amorphous Si<sub>2</sub>N<sub>2</sub>O with one added Au atom (charge -1, mean over cells' lowest sites) was studied in r2SCAN (remark: a learned potential made the glass), where its Bader partial charge of gold equals -0.65 e and its M<sub>tot</sub> equals 0.0 μB.

Within r2SCAN, substitutional Au on the Ru site in amorphous Ru<sub>50</sub>Zr<sub>50</sub> (mean over sites) (remark: a learned potential made the glass) is found to have a Bader partial charge of gold of -1.51 e, a volume of the Bader basin of Au of 23.8 Å3, a magnetic moment on Au of 0 μB and a shortest interatomic distance from Au of 2.76 Å.

Within r2SCAN, an extra Au atom in hydrogenated amorphous silicon nitride (SiN:H) with 20% H (charge +3, mean over cells' lowest sites) (remark: the glass is a bond-switching model; the guest binds to a flaw of the glass in some cells) is found to have a Bader partial charge of gold of 0.20 e and a M<sub>tot</sub> of 0.0 μB.

Within r2SCAN, substitutional Au on the Ru site in amorphous Ru<sub>72</sub>B<sub>28</sub> (mean over sites) (remark: a learned potential made the glass) is found to have a Bader partial charge of gold of -0.42 e, a volume of the Bader basin of Au of 16.5 Å3, a magnetic moment on Au of 0 μB and a shortest interatomic distance from Au of 2.25 Å.